Computed values

triclinic Na$_{2}$La$_{4}$Ta$_{2}$S$_{11}$O in P1 was studied in r2SCAN, where its relative permittivity ε$_{r}$ (electronic contribution, averaged over directions) equals 6.881 and its orientationally averaged refractive index in the long-wavelength limit equals 2.623.

Within N12, CsRbY2O4 in P-6m2 (on the lattice of CsRbLa2O4) is found to have a relative permittivity ε$_{r}$ (electronic contribution, averaged over directions) of 3.760, an orientationally averaged refractive index in the long-wavelength limit of 1.939 and a birefringence Δn (n$_{e}$ − n$_{o}$) of -0.109.

Within PBEsol, orthorhombic titanium platinum tin silicide Ti$_{3}$Pt$_{3}$SnSi$_{2}$ in Imm2 (remark: doubtful) is found to have a relative permittivity ε$_{r}$ (electronic contribution, averaged over directions) of 18.81, a directionally averaged lattice thermal conductivity κ$_{L}$ at room temperature of 17.68 W/m-K, a direction-averaged lattice contribution to the thermal conductivity at room temperature with every element isotopically pure of 18.05 W/m-K and an orientationally averaged refractive index in the long-wavelength limit of 4.337.

monoclinic sodium lithium tantalum oxide NaLi$_{2}$TaO$_{4}$ in C2/m was studied in PBEsol, where its relative permittivity ε$_{r}$ (electronic contribution, averaged over directions) equals 3.661 and its orientationally averaged refractive index in the long-wavelength limit equals 1.913.